Measurements on BeS (F-43m) at ambient pressure find a band gap of 5.5 eV. With DFT-HSE06, we obtain for zinc-blende BeS (3 GPa) a calculated band gap of 3.98 eV.

Calculations on Mo<sub>2</sub>RhCu in No. 99 with DFT-PBEsol yield a density of states within about 0.2 eV of the Fermi level of 1.204 states/eV per atom and a mean Fermi velocity of 2.286 10⁵ m/s.